Simulation summary

At the GGA-PBEsol level, rhombohedral KCuF₆ (R-3, no. 148) (remark: doubtful) shows an electron effective mass m* of 6.29 m₀. According to HSE, Mg2BeCd3Te6 (P3m1) (-1% biaxial strain in the (0001) plane) has an electron effective mass m* of 0.15 m₀. According to r²SCAN, tetragonal KGaGeO₄ (I-4, no. 82) (ε = -3% along [110], all other strain components zero) has an electron effective mass m* of 0.52 m₀. At the optPBE-vdW level, orthorhombic CsRbLi₂Br₄ (Imm2, no. 44) (sheared by +1.2% between the [100] and [010] axes) shows an electron effective mass m* of 0.38 m₀.